Calculations on the band of the O-H stretch of hydrogen-bonded OH bonded to Si (one mode per cell) at the reacting site before the step O-HfCl3* + glycol → O-HfCl2(OCH2CH2OH)* + HCl (earlier: HfCl4 binds at O-H and loses Cl as HCl) on α-cristobalite SiO2(101) surface with 4.9 single silanol groups per nm² (cell area 1.6 nm²) with r²SCAN+rVV10 yield a mean length of the stretching bonds of 0.969 Å, a Cartesian force constant between the bond's two atoms (along the bond) of 45.3 eV/Å² and a hydrogen-bond length from H to Cl of 2.26 Å.
Calculations on the band of the N-H stretch of hydrogen-bonded NH bonded to two Si (one mode per cell) at the reacting site after the step N-H* + SiMe3(NMe2) → N-SiMe3* + HNMe2 on β-Si3N4(10-10) with 4.5 NH2 and 4.5 NH per nm² (1.3 nm² cell) with HSE06-D3(BJ) (remark: the product may have lower forms) yield a mean length of the stretching bonds of 1.022 Å.